At the r²SCAN level, KNb8O14 (C2/m) shows a net magnetic moment μ of 0.00 Bohr magnetons per atom.